Calculated properties

monoclinic thallium tungstate [C2, monoclinic], (001) surface by r2SCAN => ΔE_ads of H2O -0.52 eV